DFT results

* Ho(SeO₃)Cl [Pnma, orthorhombic]: DFT-r2SCAN elastic constant (C11) 39.0 GPa, elastic constant (C12) 12.8 GPa, elastic constant (C13) 39.9 GPa, elastic constant (C22) 176 GPa, elastic constant (C23) 27.9 GPa, elastic constant (C33) 121 GPa
* CaIn₇ [Fm3̄m, cubic]: DFT-r2SCAN elastic constant (C11) 57.2 GPa, elastic constant (C12) 34.3 GPa, elastic constant (C44) 13.9 GPa